Simulation summary

formula; space group; case; functional; calculated max. energy gap near EF [eV]; calculated energy of the lowest unoccupied state relative to the highest occupied state [eV]
Al2AsP; No. 146; substitutional carbon impurity at the phosphorus site (site 1 of 2), substitution level 1/8; r²SCAN; 1.075; 0.000